formula	space group	functional	isotropic Migdal–Eliashberg critical temperature [K]	experimental value
Th2Re3Tc	P6_3/mmc	isotropic Eliashberg theory in PBEsol	2.0	-
ScRuGe	P-62m	isotropic Eliashberg theory in PBEsol	0.0	-
LaY	R-3m	isotropic Eliashberg theory in PBEsol	3.0	LaY (phase not stated): superconducting temperature = 1.7 K
Ni2CuCdN	P4/mmm	isotropic Eliashberg theory in PBEsol	0.0	-
beta-Ti3Au	-	isotropic Eliashberg theory in PBEsol	0.3	superconducting temperature = 1 K (A15, highest reported at stoichiometric composition)
YScB4C4	P4/m	isotropic Eliashberg theory in r²SCAN	2.5	-
Pd2AgAu	I4/mmm	isotropic Eliashberg theory in PBEsol	0.0	-
Zr2RuCu	Fm-3m	isotropic Eliashberg theory in PBEsol	3.9	-
LaRhSiH	P4/nmm	isotropic Eliashberg theory in PBEsol	0.3	-
α-Ti3SiC2	-	isotropic Eliashberg theory in PBEsol	0.0	-
rock salt ScC	-	isotropic Eliashberg theory in PBEsol	6.7	-
La	R-3m	isotropic Eliashberg theory in PBEsol	8.1	La (phase not stated): superconducting temperature = 5.9 K (one of two values listed)